K₂O₆PuY [Fm3̄m] / r2SCAN shifted to the HSE06 gap / refractive index n (λ → ∞) 2.12 / electronic dielectric constant 4.51 / refractive index n (λ = 589 nm) 2.26 / Abbe coefficient 9.2 / optical absorption edge at 1 μm⁻¹ (direct transitions only) 3.19 eV / calculated onset–gap separation (E_onset − E_gap) 0.03 eV